According to HSE06 on r2SCAN geometries, an H atom (of a hydroxyl; nearest O at 1.000 and 1.62 Å; its O has Zn at 1.98 Å (which has 4 O), Zn at 2.03 Å (4 O), In at 2.31 Å (4 O)) at interstitial H (charge -1; as a hydroxyl; nearest metals Zn at 2.5 Å, Ga at 2.6 Å, Zn at 2.6 Å, Ga at 2.8 Å and In at 2.8 Å) in non-crystalline InGaZnO4 formed by cooling at 270 kelvin per picosecond (remark: such values missed their lab check, which had only other elements; a learned potential made the glass; it may ionize in a larger cell; metals trap two of the electrons, and in HSE06 such forms are almost never as stable as charge +1) has a quadrupole coupling C_Q of ²H of 0.191 MHz and a field-gradient asymmetry η of 0.05.